First-principles data

[r2SCAN meta-GGA] Co2Fe3 (space group I4/mmm, no. 139): density of states within about 0.2 eV of the Fermi level = 0.421 states/eV per atom, spin polarisation near the Fermi level = -36.43 %, largest spin moment on one atom = 3.020 μB